DFT results

Ge4CoSi11 (Cm), middle pair
functional: PBEsol
shortest distance between the two Co atoms: 3.978 Å